First-principles data

Compound	Symmetry	Functional	Result
Rb2KNp2O7	P-1	r2SCAN+U	nearest-neighbour bond length d(Np–O) 1.92 angstrom; nearest-neighbour bond length d(Rb–O) 2.86 angstrom; nearest-neighbour bond length d(K–O) 2.99 angstrom
RbCu(SeO4)2	C2/m	DFT-r2SCAN	nearest-neighbour bond length d(Se–O) 1.61 angstrom; nearest-neighbour bond length d(Cu–O) 1.83 angstrom; nearest-neighbour bond length d(Rb–O) 2.89 angstrom